Computed values

Compound, Symmetry, Functional, Result
intermetallic Pd3Ag4, Immm, r²SCAN, σ_abs/V for a small spherical nanoparticle in water at λ = 400–700 nm 22 μm²/μm³; σ_abs/V for a small spherical nanoparticle in water at λ = 700–1350 nm 5.9 μm²/μm³
intermetallic V5Ni7, C2/m, r²SCAN, mean V Bader volume 9.9 Å³; mean Ni Bader volume 12.5 Å³
intermetallic Pd6Cu5Sn, Cmmm, r²SCAN, Sn 5p orbital occupancy per atom 2.7; Sn 5p-band center vs. EF (occupied states) -4.52 eV
intermetallic Hf4TiIn3, P4/mmm, r²SCAN, 11 component of the elastic stiffness tensor in Voigt notation 192 GPa; 12 component of the elastic stiffness tensor in Voigt notation 45.7 GPa; 13 component of the elastic stiffness tensor in Voigt notation 87.2 GPa; 33 component of the elastic stiffness tensor in Voigt notation 142 GPa; 44 component of the elastic stiffness tensor in Voigt notation 79.3 GPa; 66 component of the elastic stiffness tensor in Voigt notation 20.0 GPa
Na2LiAlAs2, Cmce, HSE06, computed Eg^dir 2.11 eV; bandgap calculated with spin–orbit coupling (SOC) 2.04 eV
Tl2CeScTe4, P2/m, r2SCAN+rVV10 shifted to the HSE06 gap, refractive index n (λ → ∞) 3.13; high-frequency dielectric constant ε∞ 9.82; RI at 589 nm 3.90; Δn(λ → ∞) 0.069; optical anisotropy Δn (589 nm) 0.163; optical absorption edge at 1 μm⁻¹ (direct transitions only) 1.64 eV
calcium germanide (Ca3Ge4), P6_3/m, r²SCAN, first-neighbor distance r(Ge–Ge) 2.49 Å; shortest Ca–Ge bond length 2.98 Å
YFe2GaC, Cmcm, r²SCAN, net magnetic moment μ 0.00 Bohr magnetons per atom
KYMgBr6, P-31c, r2SCAN+rVV10, Pugh's ratio B/G 2.35; longitudinal wave velocity 2.83 km/s; S-wave velocity VS 1.48 km/s; average acoustic velocity 1.65 km/s; Debye temperature 153 K; amorphous limit of the lattice thermal conductivity 0.31 W/m·K
Sr2Ag3Au, Cm, r²SCAN, ΔEf -0.43 eV per atom
TaRu3, R-3m, r²SCAN, reflectivity for light of wavelength 450 nm 60 %; reflectivity for light of wavelength 550 nm 61 %; reflectivity for light of wavelength 633 nm 63 %; reflectivity for light of wavelength 650 nm 63 %
AsCaSe3, P1, r2SCAN+rVV10, mean Bader charge on calcium atoms 1.51 e; mean Bader charge on arsenic atoms 0.49 e; mean Bader charge on selenium atoms -0.67 e
intermetallic NbNiRh, Amm2, r²SCAN, shortest Nb–Ni bond length 2.58 Å; shortest Nb–Rh bond length 2.60 Å
ordered BaSe0.5S0.5, I4_1/amd, r2SCAN+rVV10, shortest Ba–S bond length 3.18 Å; shortest Ba–Se bond length 3.25 Å
Ba3Cu2Sc2O5S2, I4/mmm, r²SCAN, shear modulus of elasticity 49.8 GPa; E-modulus 127 GPa; Poisson's ratio ν 0.27; mass density 5.51 g/cm³; B 88.8 GPa; universal anisotropy index (5G_V/GR + KV/KR − 6) 0.50
intermetallic YZr2Rh, Immm, r²SCAN, imaginary part of the dielectric constant due to interband transitions at 0.5 eV 49; imaginary part of the dielectric constant due to interband transitions at 0.75 eV 47; imaginary part of the dielectric constant due to interband transitions at 1 eV 37; imaginary part of the dielectric constant due to interband transitions at 1.25 eV 28; imaginary part of the dielectric constant due to interband transitions at 1.5 eV 28; imaginary part of the dielectric constant due to interband transitions at 2 eV 21